HSE06 gives tellurium replacing tantalum in LaTaO₄ (Cmc2₁, #36) (1 out of 4) a unit-cell edge length a of 3.926 Å, a unit-cell parameter b of 14.63 Å, a c-axis lattice parameter of 5.685 Å, a doped-site bond distance d_avg, averaged over the 6 nearest neighbours of 2.042 Å and a relative variation of the volume per atom of -0.621 %.

r2SCAN gives the (100) surface of orthorhombic V₂O₅ (Pmmn, #59) (5.3 Å thick film) a surface energy per unit area of 0.36 J/m2.

r2SCAN gives the (001) surface of ZnGeO3 (Pnma) (10.0 Å film) an electron affinity of 5.32 eV.

SevenNet-l3i5 (machine-learned potential) predicts that gallium replacing cadmium in PrNi₄Cd (F4̄3m, #216) (1 out of 4) has an energy of substitution of -0.27 eV.